First-principles data

silicon, carbon-zinc pair (C_Si–Zn_Si), charge 0, spin 1, about C3v symmetry, nucleus: Si with 4 Si at 2.35 to 2.37 Å, 3.86 Å from the atom with the most spin, mean of 6 alike by HSE06 (remark: the isotropic part lacks core polarization) -> principal ²⁹Si hyperfine value (smallest in size) -4.36 MHz, principal ²⁹Si hyperfine value (middle in size) -4.56 MHz, principal ²⁹Si hyperfine value (largest in size) -12.1 MHz
4H-silicon carbide, phosphorus-vacancy pair (P_C–Va_C), 4H polytype, charge +2, spin 1/2, on the quasi-cubic site of C and the quasi-cubic site of C, about C1 symmetry, nucleus: Si with 2 C at 1.87 Å, 1 P at 2.21 Å and 1 Si at 2.63 Å, 3.23 Å from the atom with the most spin by HSE06 (remark: the isotropic part lacks core polarization) -> principal ²⁹Si hyperfine value (smallest in size) -143 MHz, principal ²⁹Si hyperfine value (middle in size) -143 MHz, principal ²⁹Si hyperfine value (largest in size) -188 MHz
α-quartz silicon dioxide, silicon interstitial, charge +3, spin 1/2, about C1 symmetry, nucleus: Si with 3 O at 1.58 to 1.78 Å and 1 Si at 2.61 Å, part of the defect and with the most spin by HSE06 (remark: this charge is never the stable one; the isotropic part lacks core polarization) -> principal ²⁹Si hyperfine value (smallest in size) -1841 MHz, principal ²⁹Si hyperfine value (middle in size) -1847 MHz, principal ²⁹Si hyperfine value (largest in size) -2009 MHz
β-silicon nitride, silicon-vacancy pair (Si_N–Va_N), charge +1, spin 1/2, on the N site with 3 Si at a mean 1.73 Å and the N site with 3 Si at a mean 1.74 Å, about C1 symmetry, nucleus: Si with 3 N at 1.73 Å, with the most spin by HSE06 (remark: the isotropic part lacks core polarization) -> principal ²⁹Si hyperfine value (smallest in size) -401 MHz, principal ²⁹Si hyperfine value (middle in size) -403 MHz, principal ²⁹Si hyperfine value (largest in size) -506 MHz